First-principles data

DFT-PBEsol predicts that a free-standing 2D crystal of tantalum(IV) sulfide (under an in-plane biaxial strain of -0.8%) has an electronic DOS in a window of about ±0.2 eV centered on the Fermi energy of 0.722 states/eV per atom, a ΔE vs. the undeformed cell of 2.002 meV atom⁻¹ and an average in-plane stress (tensile positive) of -1.365 N/m.
DFT-PBEsol predicts that a sheet of TaWS4 (+0.75% uniaxial strain in its plane, at right angles to a shortest lattice vector) has an electronic DOS in a window of about ±0.2 eV centered on the Fermi energy of 0.408 states/eV per atom, a ΔE vs. the undeformed cell of 0.537 meV atom⁻¹ and a uniaxial stress (tension positive) of 0.946 N/m.